First-principles data

## La3Mg3PdAu2 in P-62m
r²SCAN results
states at the Fermi level per eV per atom of its element (La 5d): 1.31
states at the Fermi level per eV per atom of its element (La 4f): 0.17
states at the Fermi level per eV per atom of its element (Pd 4d): 0.13
states at the Fermi level per eV per atom of its element (Au 5d): 0.058

## Cs2KSn2Br7 in I4/mmm
r2SCAN+rVV10 results
electron mass (in the ab plane): 0.18 m_e
electron mass (along c): 9.0 m_e